Within optB88-vdW//rev-vdW-DF2, cyclo[C(CH<sub>2</sub>CH)CH(O)CHCHCHCH]* + O* → cyclo[C(CHCH)CH(O)CHCHCHCH]* + OH* on Ru(10-11) (remark: not checked against measurements) is found to have a ΔE<sub>rxn</sub> (species adsorbed separately) of 0.09 eV.
Within rev-vdW-DF2, the reaction CCCHCCHO* + O* → CCCHCCO* + OH* on Cu(111) (remark: not checked against measurements) is found to have a ΔE<sub>rxn</sub> (species adsorbed separately) of -0.02 eV.
CH<sub>2</sub>CHCHCH<sub>2</sub>(ads) → CH<sub>2</sub>CHCCH<sub>2</sub>(ads) + H(ads) on the Rh(211) surface was studied in rev-vdW-DF2 (remark: not checked against measurements), where its ΔE<sub>rxn</sub> (species adsorbed separately) equals 0.47 eV.
Within r2SCAN+rVV10//rev-vdW-DF2, SiFN(CH<sub>3</sub>)<sub>2</sub>* → N(CH<sub>3</sub>)<sub>2</sub>* + SiF* on Co/Si-terminated CoSi(100) (remark: not checked against measurements; the slab's lower magnetic state isn't used) is found to have a ΔE<sub>rxn</sub> (species adsorbed separately) of 0.40 eV.
The reaction Mo(CO)6 → Mo(CO)5* + CO* at a full inhibitor layer of butylphosphonic acid (bound by BuPO3H2 → PC4H10O3* + ½ H2; 5.4 per nm²), less one molecule per cell, on bare (110) face of tungsten (1.48 nm² surface unit cell) was studied in r2SCAN+rVV10 (remark: not checked against measurements; other bonds change too; the inhibitors move aside, over an unknown barrier; the reference layer relaxed to a lower form), where its reaction energy to the adsorbed products, relative to the separated reactants equals -0.73 eV.
Within r2SCAN+rVV10//rev-vdW-DF2, the formation of N(CH<sub>3</sub>)<sub>2</sub>* and SiF* from SiFN(CH<sub>3</sub>)<sub>2</sub>* on (10-11)-oriented hexagonal MoSi<sub>2</sub> with a terminating Si layer (remark: not checked against measurements) is found to have a ΔE<sub>rxn</sub> (species adsorbed separately) of 0.05 eV.
Within r2SCAN+rVV10, the reaction Ru(C6H6)(chd) → Ru(chd)* + C6H6* (Ru(C6H6)(chd) = (benzene)(1,3-cyclohexadiene)ruthenium) at a full inhibitor layer of acetic acid (bound by AcOH → C2H3O2* + ½ H2; 5.6 per nm²), less one molecule per cell, on TiN (100), bare (1.78 nm² surface unit cell) (remark: not checked against measurements; its electronic state is in doubt) is found to have a reaction energy to the adsorbed products, relative to the separated reactants of -0.88 eV.
Within r2SCAN+rVV10//rev-vdW-DF2, the reaction CH2OH* → CH2* + OH* on Si-terminated CoSi2(111) (remark: not checked against measurements) is found to have a ΔE<sub>rxn</sub> (species adsorbed separately) of -1.23 eV.